{"formula": "SrK4Se2F2", "sg": "P4/mmm, no. 123", "case": "under uniaxial strain of +2.4% in the [001] direction", "xc": "SevenNet-l3i5+D3(BJ) (machine-learned potential)", "energy relative to the unstrained cell [meV/atom]": 0.857, "uniaxial stress, positive in tension [GPa]": 0.301}
{"formula": "SnGeO4", "sg": "Cmmm", "case": "+1.5% uniaxial strain along [010], other dimensions held", "xc": "r2SCAN", "energy relative to the unstrained cell [meV/atom]": 3.202, "uniaxial stress, positive in tension [GPa]": 6.811}
{"formula": "AlZr2NbO8", "sg": "I-4", "case": "-1% uniaxial strain along [001]", "xc": "CHGNet 0.3.0 (machine-learned potential)", "energy relative to the unstrained cell [meV/atom]": 0.757, "uniaxial stress, positive in tension [GPa]": -2.248}
{"formula": "lithium niobium bismuth oxide (Li2NbBiO6)", "sg": "R-3, no. 148", "case": "ε_biax = -3% in the (11-20) plane", "xc": "PET-MAD-S 1.6 (machine-learned potential)", "energy relative to the unstrained cell [meV/atom]": 18.80, "mean in-plane stress, positive in tension [GPa]": -9.307}